Computed values

rev-vdW-DF2 run on the reaction CH3CH2OH* → CH3CHOH* + H* on Mo(110) precovered with 1.7 PhEt per nm², 1.75 nm² cell, PhEt: ethylbenzene (remark: this method missed its lab check on clean surfaces' barriers; the search may have missed a lower arrangement of the layer) finished: Ea from the adsorbed reactant = 0.66 eV, activation energy of the reverse reaction from the separately adsorbed products = 1.09 eV
r2SCAN run on bixbyite In2O3 (space group Ia-3), defect pair of indium-site gallium and indium-site zirconium, charge state +1, on the In site with 6 O neighbors at 2.18 Å and the In site with 6 O neighbors at 2.13–2.23 Å finished: q_Bader(O) for one atom 3.6 Å from the defect center = -1.28 e, ⟨q_Bader⟩ over 2 O atoms at 3.7 Å from the defect centre = -1.30 e, q_Bader(In) for one atom 3.8 Å from the defect center = 1.93 e, q_Bader(O) for one atom 3.8 Å from the defect center = -1.29 e, q_Bader(O) for one atom 3.9 Å from the defect center = -1.32 e, q_Bader(In) for one atom 3.9 Å from the defect center = 1.95 e